[PBEsol ΔSCF on r2SCAN+rVV10 geometries] α-cristobalite SiO2 (101) with silanol number αOH = 4.9 nm⁻² (single silanols), surface O atom (bonded to H and Si, and to Ga of the adsorbate; donating an H bond to O; 0.2 Å below the adsorbate-free surface's top heavy atom) beside intact adsorbed GaMe3, adsorbed at a surface density of 0.61 × 10¹⁴ per cm² (remark: its lab check passed, but had no case like this): O 1s core-electron binding energy (CEBE) from the adsorbate-free substrate's vacuum level on a scale anchored to one measured line = 538.69 eV, O 1s binding energy shift relative to the substrate peak = 0.75 eV